Calculated properties

Within RPBE, Hf at the Σ13 (320)[001] symmetric tilt grain boundary in fcc Cu (one solute atom per 0.69 nm²) (remark: only its sign in r2SCAN was checked against measurements) is found to have a Rice-Wang change in work of separation per solute atom, solute left in its as-cleaved position (negative if embrittling) of 1.23 eV.